{"formula": "amorphous InGaZnO4 (cooled at 3 K/ps)", "case": "O atom (bonded to 2 In and 2 Zn; 3.84 Å from the defect) at interstitial H (charge +1; as a hydroxyl; nearest metals Ga at 2.3 Å, Ga at 2.7 Å, In at 2.8 Å, Zn at 2.9 Å and In at 3.0 Å)", "xc": "r2SCAN", "remark": "not checked against measurements; a learned potential made the glass; includes a lasting rearrangement of the glass; without the cell's charged background, about 0.2 eV higher per unit of positive charge; with the core hole its sign may differ", "initial-state O 1s core-level shift (CLS) from the mean O binding energy in the defect-free film [eV]": 0.28, "initial-state oxygen 1s core-electron binding energy minus that of the same atom without the defect [eV]": 0.13}